Calculated properties

1. CdPb3S4 (space group Pm-3m): MACE-MPA-0 (machine-learned potential) (remark: doubtful: the cell and its end members may not have kept one structure) mixing energy relative to PbS and CdS in the Fm-3m structure 46.40 meV per atom
2. cadmium lead sulfide Cd$_{3}$PbS$_{4}$ (space group Pm-3m, cubic): BLYP (remark: doubtful: the cell and its end members may not have kept one structure) mixing energy relative to PbS and CdS in the Fm-3m structure 44.00 meV per atom